| Compound | Symmetry | Case | Method | Result | expt. |
|---|---|---|---|---|---|
| Al₂Ga₂N₃As | Cm, No. 8 | +3% (010) biaxial strain, out-of-plane dimension fixed | GGA-PBEsol | density of states within about 0.2 eV of the Fermi energy 0.075 states/eV per atom | - |
| C15 Al₂La | - | at 6 GPa | r²SCAN | density of states within about 0.2 eV of the Fermi energy 0.527 states/eV per atom | - |
| MoW | Imma, No. 74 | - | r²SCAN | density of states within about 0.2 eV of the Fermi energy 0.480 states/eV per atom; mean carrier speed at the Fermi energy 7.661 10⁵ m/s | - |
| L12 MnPt3 | Pm-3m | at 6 GPa | LDA | density of states within about 0.2 eV of the Fermi energy 0.903 states/eV per atom; mean carrier speed at the Fermi energy 3.741 10⁵ m/s; spin polarization near the Fermi level 34.19 %; max. atomic spin moment m_s 3.626 μB | MnPt3 (Cu3Au type, Pm-3m) at ambient pressure: ordered moment = 3.6 μB (for Mn, 77 K, atomically ordered) |